Computed values

Calculations on an In atom (neighbours O at 2.08, 2.14, 2.14, 2.18 and 2.24 Å; nearest metal Zn at 2.93 Å; 7.38 Å from the defect) at an O vacancy (charge +1; the missing O was bonded to 1 In and 3 Zn; nearest metals In at 2.2 Å, Zn at 2.4 Å, Zn at 2.5 Å, Zn at 2.6 Å and Zn at 3.3 Å) in amorphous In-Zn-O with In:Zn = 1:2 with DFT (r2SCAN) (remark: a learned potential made the glass; the structure isn't a minimum in HSE06; it may ionize in a larger cell; this form is never the stable one in HSE06) yield a s contribution to the local spin moment in the PAW sphere of 0.001 electrons, a p component of the local spin magnetization in the PAW sphere of 0.000 electrons and a d-orbital spin population in the atom's PAW sphere of 0.000 electrons.
With LC-ωPBE-D3(BJ)/SMD//B3LYP-D4 with no outer waters and a literature proton hydration energy, we obtain for the aqueous half-reaction [MoOF3(HF)(H2O)] + e⁻ ⇌ [MoF4(OH)(H2O)]⁻ (remark: the same calculation in ωB97M-V/SMD missed its lab check; the method's mean absolute error on like measurements is 0.44 V) a standard reduction potential on the SHE scale of 0.37 V.
With DFT (PBEsol), we obtain for a random distribution of interstitial oxygen in nickel monoaluminide (Pm-3m, No. 221) (N_defects/N_sites = 11.8/100) a density of states at the Fermi level of 0.37 states/(eV atom).
Calculations on a surface O atom (bonded to H and Hf, and to C of the adsorbate; 0.3 Å above the adsorbate-free surface's top heavy atom) beside intact adsorbed acetone on surface-hydroxylated m-HfO2(-111) (2.3 OH_t and 2.3 OH_br per nm²) (adsorbate coverage of 0.76 per nm²) with PBEsol ΔSCF on r²SCAN+rVV10 geometries (remark: its lab check passed, but had no case like this; a bond of the surface opens) yield an O 1s binding energy (referenced to the vacuum level of the adsorbate-free surface, calibrated to one measured line) of 538.11 eV and an O 1s chemical shift referenced to the substrate's own O 1s line of 2.76 eV.
With DFT (r2SCAN), we obtain for a Zn atom (bonded to 3 O; to 4 O without the defect; 2.60 Å from the defect) at an O vacancy holding one H (charge +1; as H on metal; the missing O was bonded to 2 Ga and 2 Zn; nearest metals Ga at 1.8 Å, Ga at 1.9 Å, Zn at 2.6 Å, Zn at 3.3 Å and Zn at 3.6 Å) in reduced-density amorphous InGaZnO4 (ρ = 5.24 g cm⁻³) (remark: such values missed their lab check; a learned potential made the glass) a ⁶⁷Zn quadrupole coupling constant (C_Q) of 55.5 MHz and a quadrupole asymmetry parameter η of 0.37.
With PBE0-D3(BJ), we obtain for the gas-phase reaction MoI → Mo + I a Mo-I bond length to the leaving ligand in the reactant of 2.633 angstrom, a Wiberg-Mayer bond order to the leaving group (total) of 0.96, a relaxed force constant (1/compliance constant) of the scissile bond of 148 N/m, a q_Bader(LG), reactant (LG = leaving group) of -0.52 e and an electronic dissociation energy to unrelaxed fragments of 279 kJ/mol.
Calculations on the ligand transfer F* + SiCl4 → Cl* + SiFCl3, which hands Cl to a top Ca atom (originally bonded to 7 F) on CaF2(111) (1.52 nm² supercell) with r²SCAN+rVV10 (remark: this method missed its lab check on barriers) yield an intrinsic barrier from the adsorbed state of 0.36 eV, a transition-state energy relative to the separated reactants of -0.15 eV, a reverse barrier height referenced to an intermediate of 1.09 eV and an overall energy barrier, desorption included (largest energy rise from any state to any later state) of 0.52 eV.
Calculations on gaseous ZrOBr2⁻ (doublet, anion of: dibromooxozirconium) with ωB97X-D3(BJ) yield an ω_harm (mode 1 of 6, numbered by increasing wavenumber) of 42 cm^-1, an ω_harm (mode 2 of 6, numbered by increasing wavenumber) of 59 cm^-1, an ω_harm (mode 3 of 6, numbered by increasing wavenumber) of 160 cm^-1, an ω_harm (mode 4 of 6, numbered by increasing wavenumber) of 200 cm^-1, an ω_harm (mode 5 of 6, numbered by increasing wavenumber) of 290 cm^-1 and an ω_harm (mode 6 of 6, numbered by increasing wavenumber) of 927 cm^-1.
With optB88-vdW//PBE0-D3(BJ), we obtain for the gas-phase reaction Al(C2H5)2(acac) → Al(CH3C(O)CHC(CH2)O)(C2H5) + C2H6 (acac: acetylacetonate) (remark: the same calculation in ωB97M-V missed its lab check on main-group barriers) an activation enthalpy at 298 K (one step) of 206.2 kJ/mol.
Calculations on the gas-phase reaction VO(NMe2)3 → V(O)H(NMe2)2 + MeN=CH2 with transition-state theory on ωB97M-V//PBE0-D3(BJ) (remark: not checked against measurements) yield a log10 of the high-pressure-limit unimolecular rate constant k∞ in s⁻¹ at 200 °C of -10.0, a log10 of the high-pressure-limit unimolecular rate constant k∞ in s⁻¹ at 300 °C of -5.9 and a log10 of the high-pressure-limit unimolecular rate constant k∞ in s⁻¹ at 400 °C of -3.0.
Calculations on a Zn atom (bonded to 4 O; 3.49 Å from the defect) at an O vacancy holding one H (charge -1; as H on metal; the missing O was bonded to 1 In and 3 Zn; nearest metals Zn at 1.8 Å, Zn at 2.2 Å, In at 2.3 Å, Zn at 2.5 Å and Zn at 3.1 Å) in amorphous In-Zn-O with In:Zn = 1:5 with LAK on r²SCAN geometries (remark: such values missed their lab check; a learned potential made the glass; it may ionize in a larger cell; metals trap two of the electrons, and in HSE06 such forms are almost never as stable as charge +1) yield a ⁶⁷Zn quadrupole coupling constant (C_Q) of -19.9 MHz.
Calculations on the dissociation of CoF2Cl into CoFCl and F in the gas phase with ωB97M-V//ωB97X-D3(BJ) (remark: not checked against measurements) yield a BDE at 0 K of 2.86 eV.
Calculations on the gas-phase dissociative ionization e⁻ + RhMe(CO)2 → RhMe(CO) + CO⁺ + 2 e⁻ with ωB97M-V//ωB97X-D3(BJ) (remark: not checked against measurements) yield a 0 K thermochemical threshold energy of 15.60 eV.
With scalar-relativistic ωB97M-V, we obtain for a free pair of neutral copper and iridium atoms (collision treated classically, repulsive wall only, lowest state found, as a function of relative translational energy) (remark: not checked against measurements) a diffusion cross-section Q⁽¹⁾ at E = 100 eV of 4.27 Å², a diffusion cross-section Q⁽¹⁾ at E = 300 eV of 2.79 Å², a diffusion cross-section Q⁽¹⁾ at E = 1000 eV of 1.61 Å² and a diffusion cross-section Q⁽¹⁾ at E = 3000 eV of 0.915 Å².
With rev-vdW-DF2//r²SCAN+rVV10, we obtain for the reaction H2O(g) → O(surface) + H2(g) on O-covered Cu(100) at a coverage of 11.8 O atoms/nm², starting from the clean surface (1.01 nm² supercell) (remark: r2SCAN+rVV10 missed its lab check; a rebuilt layer, which a real surface needn't reach) an average reaction energy from zero to this coverage of 0.88 eV.
With ωB97M-V/C-PCM//B3LYP-D4, we obtain for the aqueous cleavage of the Si-N bond of Si(NH2)2F-NHSiH3 (a cluster model of silicon nitride) by H3PO4 (6 further explicit waters, etchant at 1 mol/L, an alternative to the lowest path found, associative path) (remark: this method missed its lab check; ωB97M-V's Si-N barriers are far below those from measured etch rates) a free energy of activation ΔG_act (25 °C, max. rise from reactants or any prior minimum) of 32.5 kJ/mol.
Calculations on an isolated pair of neutral Ag and Tl atoms (lowest electronic state found, head-on collision, by centre-of-mass energy) with scalar-relativistic r²SCAN (remark: not checked against measurements) yield a classical turning point at 300 eV of 1.015 angstrom, a classical turning point at 1000 eV of 0.759 angstrom and a classical turning point at 3000 eV of 0.558 angstrom.
With DFT (PBEsol), we obtain for the step running along the [0001] direction on the (10-10) facet of ruthenium (P63/mmc, No. 194) (vicinal surface: (2-1-10), unreconstructed, step height: one layer, terrace width: 4.0 Å, terrace termination: short d12, edge termination: 2nd lowest PBEsol energy, min. CN: 5 (Ru)) a step relaxation energy per period (unrelaxed minus relaxed) of 352 meV, a number of missing neighbors within 3.15 Å per step period, in excess of those of the terraces of 5, a translational period parallel to the ledge of 4.24 angstrom and a step height h of 2.33 angstrom.
Calculations on the band of the bend of SiH bonded to three N (mixed with the antisymmetric Si-N stretch of NH bonded to two Si; the higher in wavenumber of 2 such; 3 modes per cell) on β-Si3N4(0001) with 6.0 Si-H and 6.0 NH per nm² (1.5 nm² cell) with rev-vdW-DF2 (remark: such values missed their lab check in r2SCAN+rVV10; less sure, as it couples to atoms that were held) yield an intensity-weighted average harmonic wavenumber of 904 cm^-1.
With PBE0-D3(BJ), we obtain for the gas-phase reaction Si(NHtBu)4 → Si(NH2)(NHtBu)3 + Me2C=CH2 a size of the imaginary frequency along the reaction coordinate at the transition state of 896 cm^-1, a RTS(C-H) for bond breaking of 1.730 angstrom, a RTS(N-C) for bond breaking of 1.576 angstrom and a r‡(N···H), forming of 1.127 angstrom.
With PBE0-D3(BJ)/SMD//B3LYP-D4 with no outer waters, we obtain for the aqueous equilibrium [Ba(H2O)9]²⁺ + Cl⁻ ⇌ [BaCl(H2O)7]⁺ + 2 H2O (remark: the same calculation in ωB97M-V/SMD missed its lab check; the method's mean absolute error on like measurements is 8.8 log units) a binding constant expressed as log10 K at 25 °C of 5.4.
Calculations on one Ni atom on a substrate-free 1T-HfS2 single layer with an isolated S vacancy in the upper atomic plane of S (at the transition state for crossing the sheet) with r²SCAN+rVV10 yield a Δz from the sheet mid-plane (positive upward) of 0.37 angstrom, a q_Bader(Ni) of -0.52 e, a Hirshfeld magnetic moment of Ni of 0.00 Bohr magnetons, a total magnetisation of 0 Bohr magnetons, a d_min(Ni–Hf) of 2.39 angstrom and an E_def of the sheet of 0.42 eV.
Calculations on the aqueous conversion of [Co(HPO4)(H2O)5]⁺ (octahedral, singlet, ligand bound by 1 phosphoryl O, protonated at phosphoryl O) to [Co(H2PO4)(OH)(H2O)4]⁺ (octahedral, singlet, ligand bound by 1 phosphoryl O, protonated at phosphoryl O ×2) (balanced by liquid water; ligand, in any protonation state: phosphate) with ωB97M-V/SMD//B3LYP-D4 with 12 explicit outer waters and a learned potential's vibrations (remark: not checked against measurements; unsure by about 10 kJ/mol) yield a change in standard Gibbs free energy at 25 °C of 18.0 kJ/mol.
With TASK, we obtain for Cl on S's site with added H near the interface of amorphous HfO2 on monolayer MoS2 (1.3 Å from interface 1 in monolayer MoS2) (remark: one site in one model; the same calculation in HSE06 missed its lab check) a trap energy above the valence band of 1L MoS2, +2/+1 transition of 1.53 eV.
Calculations on a hexagonal wurtzite Al0.75Y0.25N(0001) slab between the N-terminated (111) surfaces of two NbN electrodes shorted together (8 cation layers thick, ordered alloy with zigzag minority-cation chains, rock-salt NbN strained to match the film, abrupt single-domain model, interface with the polarization pointing toward it) with r²SCAN+rVV10 (remark: not checked against measurements; the electrode is strained by up to 7.4%; an electrode reconstructed) yield an area-normalised count of contacts from film aluminum to electrode nitrogen of 8.1 per nm², a minimum d(Al–N) across the interface (film Al, electrode N) of 1.91 angstrom, an avg. contact length, film Al to electrode N of 1.93 angstrom, an area-normalised count of contacts from film yttrium to electrode nitrogen of 2.7 per nm², a minimum d(Y–N) across the interface (film Y, electrode N) of 2.26 angstrom and an avg. contact length, film Y to electrode N of 2.26 angstrom.
With harmonic transition-state theory on optB88-vdW//rev-vdW-DF2, we obtain for the elementary step SiHF* + * → SiH* + F* on Mo(321) (remark: the same calculation in rev-vdW-DF2 missed its lab check on barriers) a log10(k1/s⁻¹), forward step, T = 200 °C of 8.2, a log10(k1/s⁻¹), forward step, T = 300 °C of 8.9, a log10(k1/s⁻¹), forward step, T = 400 °C of 9.4 and a log10(k_rev/s⁻¹) at 300 °C, per site at unit coverages of 4.4.
With r²SCAN+rVV10, we obtain for Ti-doped polar orthorhombic Hf0.5Zr0.5O2 (Pca2₁) with Ti on 6.25% of cation sites (+2% biaxial strain relative to the polar phase's (111) plane, lowest-energy orientation for this phase, one Hf15Zr15Ti2O64 SQS cell) (remark: not checked against measurements) a total energy relative to the ferroelectric orthorhombic (Pca2_1) film of 0.0 meV per formula unit.
With r²SCAN on HSE06 geometries, we obtain for a Ti_Zr center in monoclinic zirconia (P21/c, No. 14) (charge -2, spin 1, about C1 symmetry, nucleus: O with 3 Zr at 2.10 to 2.22 Å and 1 Ti at 2.25 Å, 2.25 Å from the atom with the most spin) a ¹⁷O NQCC of 0.41 MHz and a Voronoi spin population of the atom of 0.037 electrons.
Calculations on Zn/Si co-substituted wurtzite AlN with cation-site fractions of 8.33% Zn and 8.33% Si (zero external stress, random alloy modelled by one Al40Zn4Si4N48 SQS) with DFT (r2SCAN) yield a κ⊥ (static, perpendicular to c, fixed strain) of 8.16 and a c-axis static dielectric constant, strain-clamped of 9.57.
With rev-vdW-DF2, we obtain for the band of the Si-O stretch of OH bonded to Si (mixed with the motion of the slab's own bonds; the higher in wavenumber of 2 such; one mode per cell) on 4H-SiC(0001), with one OH on each top Si atom (1.0 nm² cell) (remark: an idealized termination) a harmonic vibrational wavenumber ν̃ of 910 cm^-1.
With HSE06 (relaxed in HSE06), we obtain for N on O's site in amorphous In-Zn oxide (In:Zn = 1:3) (at an O site originally bonded to Zn at 2.02 Å, In at 2.11 Å, In at 2.11 Å, In at 2.45 Å) (remark: a learned potential made the glass; not checked against measurements, and a related check on crystals missed; one site in one model) an energy of reaction of ½N2 with the oxygen vacancy of charge 0 to give a filled site of charge -1 (Fermi level at the bottom of the conduction band, negative if energetically favourable) of 0.87 eV and an energy of reaction of ½N2 with the oxygen vacancy of charge +2 to give a filled site of charge -1 (Fermi level at the bottom of the conduction band, negative if energetically favourable) of 1.74 eV.
With rev-vdW-DF2, we obtain for the band of the in-plane vibration of H bonded to three W (the lower in wavenumber of 2 such; 2 modes per cell) at the reacting site after the step H2 → H* + H* (H2 dissociates at a bond to H) on clean (110) surface of tungsten (1.1 nm² surface cell) (remark: not checked against measurements; the product may have lower forms) a per-cell infrared absorption intensity for light polarized normal to the surface of 0.0 km/mol.